Calculated properties

Task: estimate the ωB97X-D3(BJ) result for the pre-reaction complex of the gas-phase ligand exchange BBr(CH2CH3)2 + Zn(C2H5)2 → B(CH2CH3)3 + Zn(C2H5)Br (2S+1 = 1).
Answer: B-Br internuclear distance for the bond broken in going from reactants to products 1.95 Å, MBO(B–Br) for the bond broken during the reaction 1.16, Zn-C internuclear distance for the bond broken in going from reactants to products 1.97 Å, MBO(Zn–C) for the bond broken during the reaction 0.95, boron–carbon distance for the bond that the reaction forms 3.35 Å and Mayer bond order (MBO) of the B–C bond created during the reaction 0.00